First-principles data

formula & space group & functional & result & lab value \\
\hline
GaInO$_2$ & R3m & MACE-MPA-0+D3(BJ) (machine-learned potential) & ΔH$_f$ -1.3 eV/atom & - \\
HgS & P3$_2$21 & HSE06 hybrid DFT & calculated energy gap 2.8 eV & band gap = 2.1 eV (red form) \\